Calculated properties

Q: What does PBEsol give for GaAlN2 (P3m1)?
A: The length of lattice vector a is 3.146 angstrom, the cell length c is 20.37 angstrom, the ρ_calc is 4.743 g/cm3 and the mean distance to the closest neighbouring atom is 1.910 angstrom.

Q: What does PBEsol give for 8H-silicon carbide (initial structure: P63mc, variant 1)?
A: The length of lattice vector a is 3.085 angstrom, the cell length c is 20.17 angstrom, the ρ_calc is 3.204 g/cm3, the mean distance to the closest neighbouring atom is 1.889 angstrom and the shortest interatomic distance involving Si is 1.888 angstrom.
When it is measured, a = 3.079, c = 20.147 Å (8H, 300 K). When SiC (6H, P63mc) is measured, the density is 3.21 g/cm³ (calculated from cell, X-ray).

Task: estimate the PBEsol result for Co4DyFe (P-6m2).
Answer: length of lattice vector a 4.822 angstrom, cell length c 3.914 angstrom, ρ_calc 9.564 g/cm3, mean distance to the closest neighbouring atom 2.462 angstrom, distance from cobalt to the closest atom in its first coordination shell 2.395 angstrom and longest Co–neighbour distance in the first coordination sphere 2.428 angstrom

Q: What does r2SCAN give for Cd3SSeTe (P3m1)?
A: The length of lattice vector a is 4.376 angstrom, the cell length c is 10.74 angstrom, the ρ_calc is 5.368 g/cm3, the mean distance to the closest neighbouring atom is 2.635 angstrom, the distance from selenium to the closest atom in its first coordination shell is 2.663 angstrom and the longest Se–neighbour distance in the first coordination sphere is 2.671 angstrom.